First-principles data

- (100) silicon with a 2×1 dimer reconstruction and every dimer atom singly H-terminated, etch step (*Si)2(*SiH)SiH + HCl(g) → (*Si)(*SiH)SiHCl + *SiH (HCl breaking the Si-Si back bond; biaxially strained by +2%), in-plane cell area of 1.23 nm²: transition-state theory on HSE06-D3(BJ)//r2SCAN+rVV10 (remark: r2SCAN+rVV10 missed its lab check on barriers) log₁₀[r(1 Torr, 25 °C)/s⁻¹] for reaction from the gas phase (r per free site) -15.3, log₁₀[r(1 Torr, 250 °C)/s⁻¹] for reaction from the gas phase (r per free site) -7.4, log₁₀[r(1 Torr, 600 °C)/s⁻¹] for reaction from the gas phase (r per free site) -3.0, log10 of the rate constant in s⁻¹ for passage from the adsorbed state through the TS at 25 °C -9.8, log10 of the rate constant in s⁻¹ for passage from the adsorbed state through the TS at 250 °C -0.5